Within PBEsol, Ge substituting for Si (site 1 of 5) in Ti3Si5C8 (space group R3m) (20% Ge) is found to have a calculated widest gap near the Fermi level of 0.814 eV and a calculated gap between filled and empty levels of 0.814 eV. Within r2SCAN, a Ta substitutional on Sc in tetragonal HfIr<sub>2</sub>Sc (space group P4/mmm) (1 in 8) is found to have a lattice constant a of 3.113 Å, a lattice constant c of 7.004 Å, a mean distance from the doped site to its 14 nearest neighbours of 2.975 Å and a change in volume per atom of -0.447 %. A Cd substitutional on Pt (site 1 of 2) in D024 Pt<sub>3</sub>Ti (1 in 24) was studied in PET-OMat-S (machine-learned potential), where its substitution energy equals 1.34 eV. orthorhombic BiO<sub>8</sub>SbY<sub>2</sub> (010) (space group Cmmm) (10.8 Å film) was studied in HSE06, where its calculated smallest direct gap equals 1.940 eV. A neutral vacancy on the As sublattice in rhombohedral AsNTi<sub>2</sub> (space group R3m) (28-atom cell, from the pure elements) was studied in r2SCAN, where its formation energy equals 2.22 eV. Within PET-MAD-S 1.6 (machine-learned potential), tetragonal Mo<sub>3</sub>Ta<sub>2</sub>V (101) (space group P4/mmm) (9.0 Å film) is found to have a surface energy of 3.18 J/m2. monoclinic Mo<sub>3</sub>Te<sub>8</sub>W (space group Pm) was studied in rVV10, where its volume equals 26.8 Å³/atom. tetragonal Ir<sub>2</sub>Rh (space group I4/mmm) was studied in MACE-MPA-0 (machine-learned potential), where its formation energy equals -0.02 eV/atom. A neutral Sn-on-Mg antisite (site 1 of 2) in Mg2PbSnSe4 (space group Pmm2) (32-atom cell, from the pure elements) was studied in PET-OMat-S (machine-learned potential), where its formation energy equals 1.61 eV. Within WC, orthorhombic CdHgS<sub>2</sub> (010) (space group Pmc2<sub>1</sub>) (14.3 Å film) is found to have an ionization potential of 5.80 eV. tetragonal Cl<sub>4</sub>Cs<sub>2</sub>I<sub>2</sub>Sn (space group I4/mmm) was studied in HSE06, where its calculated band gap equals 2.60 eV. Within HSE06, monoclinic Pd<sub>8</sub>SeTe (space group C2) is found to have a calculated band gap of 0.00 eV. La3MnFeSb3O14 (space group R-3m) was studied in BEEF-vdW (remark: doubtful: it includes the strain energy of another functional's geometry), where its formation energy equals -2.22 eV/atom. The (001) surface of HfNi2Te3 (space group C2/m) (7.1 Å film) was studied in r2SCAN, where its surface energy equals 0.40 J/m2. trigonal LaO<sub>6</sub>SbSn (space group P312) was studied in PBEsol, where its lowest optical phonon at the zone centre (negative if imaginary) equals 124.0 cm⁻¹, its mean electronic relative permittivity equals 3.994, its long-wavelength refractive index (mean over directions) equals 1.999 and its birefringence (extraordinary less ordinary index) equals -0.082. An Au substitutional on Mg (13-fold site) in monoclinic AgMg<sub>6</sub>Rh (space group C2/m) (1 in 24) was studied in r2SCAN, where its lattice constant a equals 6.450 Å, its lattice constant b equals 6.445 Å, its lattice constant c equals 7.978 Å, its mean distance from the doped site to its 13 nearest neighbours equals 3.022 Å and its change in volume per atom equals -1.181 %.